Calculated properties

cubic diamond (carbon), substitutional Os (Os_C), charge -1, spin 1/2, about C3v symmetry, nucleus: C with 3 C at 1.49 to 1.52 Å and 1 Os at 1.85 Å, 1.85 Å from the atom with the most spin, mean of 3 alike / HSE06 hybrid DFT / ¹³C isotropic hyperfine parameter a_iso: -3.27 MHz / anisotropic ¹³C HFC A_aniso (A∥ = A_iso + 2A_aniso): 2.23 MHz / Voronoi spin population of the atom: 0.032 electrons / atomic p spin population ρ_p (PAW sphere): 0.006 electrons